orthorhombic Cu2SiSe3(1 0 0) surface (Cmc21, No. 36), 11.5 Å film by DFT (LDA) (remark: doubtful: it includes the strain energy of another functional's geometry) -> surface energy 0.37 J/m²
theta-manganese mononitride, magnesium on the manganese site, 1 in 16 by r2SCAN-L (remark: doubtful: it includes the strain energy of another functional's geometry) -> substitution energy -1.29 eV
Sc3NiC4 (Immm), (100) surface, 8.5 Å film by hybrid DFT (HSE06) -> calculated band gap 0.00 eV [measured: bulk Sc3NiC4 (Immm): band gap 0 eV (a metal, no gap)]
monoclinic Zn2VO4 (C2/m, No. 12) by DFT (PBEsol) -> net moment 0.14 μB per atom